TiSi₂ [Cmcm], isolated [001] wire in vacuum, 0.45 nm in diameter,, 4-atom TiSi₃ repeat unit / PBEsol on rescaled r²SCAN geometries (remark: partly reconstructed from the ideal cut) / N(E_F): 0.790 states/(eV atom)
Ru2Al3 [I4/mmm], free-standing 2.86 nm thick (001) film, 20 atomic layers, both faces Al-terminated and cut 1.26 Å above the next Ru layer / RPBE on rescaled r²SCAN geometries / N(E_F): 0.240 states/(eV atom)
Ir [Fm-3m], random distribution of I on the Ir sublattice, 5.8 defects per 100 lattice sites / DFT-PBEsol / N(E_F): 0.94 states/(eV atom)
Pd2Al3 [P-3m1], free-standing 0.76 nm diameter [2-1-10] nanowire, 12 atoms per repeat, as Al7Pd5 / DFT-r2SCAN (remark: partly reconstructed from the ideal cut) / N(E_F): 0.354 states/(eV atom)
TaSi₂ [P6₂22], freestanding 1.31 nm (0001) film, thickness of 6 atomic planes / PBEsol + non-self-consistent spin-orbit coupling on rescaled r²SCAN geometries / N(E_F): 0.682 states/(eV atom)
CoAl [Pm-3m], anti-site disordering, chemical long-range order 0.51 (1 ordered, 0 random), spin-polarized from a ferromagnetic start / DFT-PBEsol (remark: a cell changed shape, which a film might not allow) / N(E_F): 0.77 states/(eV atom) / ΔE per atom with respect to the ideal crystal: 0.315 eV/atom
Mo [Im-3m], random distribution of Hf on the Mo sublattice, 12.0 defects per 100 lattice sites / DFT-PBEsol / N(E_F): 0.53 states/(eV atom)
CuAl₂ [I4/mcm], random distribution of Zr on the Al sublattice, concentration 9% on the aluminum sublattice, 6.2 per 100 sites overall / LDA on PBEsol geometries (remark: many defects may have changed form on relaxing; not fully relaxed) / N(E_F): 0.35 states/(eV atom)
Mo₃Si [Pm-3n], isolated [100] wire in vacuum, 0.78 nm in diameter,, 16-atom Mo₁₂Si₄ repeat unit / RPBE on rescaled r²SCAN geometries / N(E_F): 0.980 states/(eV atom)
Rh [Fm-3m], random distribution of Ge on the Rh sublattice, 2.9 defects per 100 lattice sites / DFT-PBEsol / N(E_F): 1.2 states/(eV atom)
CoSi2 [Fm-3m], randomly placed Pd atoms on Co sites, 12.1 per 100 lattice sites, or 36% of the Co sites / DFT-PBEsol / N(E_F): 0.28 states/(eV atom)
Ta [Im-3m], random distribution of Ag on the Ta sublattice, 6.0 defects per 100 lattice sites / r²SCAN on PBEsol geometries / N(E_F): 1.0 states/(eV atom)
RuSi [Pm-3m], isolated [110] wire in vacuum, 0.96 nm in diameter,, 24-atom Ru₁₂Si₁₂ repeat unit / PBEsol + non-self-consistent spin-orbit coupling on rescaled r²SCAN geometries / N(E_F): 0.369 states/(eV atom)
CaSi₂ [R-3m], anti-site disordering, long-range atomic order 0.75, ordered limit 1, random limit 0 / LDA on PBEsol geometries (remark: the lattice partly rebuilt itself on relaxing) / N(E_F): 0.28 states/(eV atom) / ΔE per atom with respect to the ideal crystal: 0.170 eV/atom
Al₃Hf [I4/mmm], isolated [100] wire in vacuum, 1.49 nm in diameter,, D0₂₂ phase, 40 atoms per 1D unit cell, Al₃₀Hf₁₀ / RPBE on rescaled r²SCAN geometries (remark: partly reconstructed from the ideal cut; functionals differ widely on its moments) / N(E_F): 0.637 states/(eV atom)
Ta₂Si [I4/mcm], freestanding 0.72 nm (100) film, 7-atomic-layer slab with two Si-terminated surfaces / PBEsol on rescaled r²SCAN geometries / N(E_F): 0.686 states/(eV atom)
Pt [Fm-3m], free-standing 1.13 nm thick (111) film, 5 atomic layers, with 7.5 O atoms/nm² adsorbed in an ordered layer on the top face / PBEsol + non-self-consistent spin-orbit coupling / electronic density of states D(E_F) per atom of the conducting material: 1.53 states/(eV atom)
Re [P6₃/mmc], freestanding 1.78 nm (0001) film, thickness of 8 atomic planes / DFT-r2SCAN / N(E_F): 0.534 states/(eV atom)
W [Im-3m], random distribution of Cu on the W sublattice, 3.0 defects per 100 lattice sites / r²SCAN on PBEsol geometries / N(E_F): 0.44 states/(eV atom)
a-Ru₄₈Al₁₂O₄₀, melt-quench model / r²SCAN on PBEsol geometries (remark: its elements have begun to separate, so it may depend on the cell's size; a learned potential made the glass) / electronic density of states at the Fermi energy: 0.55 states/(eV atom)
a-Ti₇₂N₁₈O₁₀, melt-quench model / DFT-PBEsol (remark: a learned potential made the glass) / electronic density of states at the Fermi energy: 0.87 states/(eV atom)
Ru [P6₃/mmc], random distribution of Nb on the Ru sublattice, 12.0 defects per 100 lattice sites / LDA on PBEsol geometries / N(E_F): 0.82 states/(eV atom)
Ti [P6₃/mmc], isolated [10-10] wire in vacuum, 1.02 nm in diameter,, 24-atom repeat unit / PBEsol on rescaled r²SCAN geometries / N(E_F): 1.35 states/(eV atom)
Co [P6₃/mmc], freestanding 1.19 nm (0001) film, slab of 6 atomic layers, ordered N adlayer (9.6 atoms/nm²) on the top surface / r²SCAN on rescaled PBEsol geometries / electronic density of states D(E_F) per atom of the conducting material: 0.733 states/(eV atom)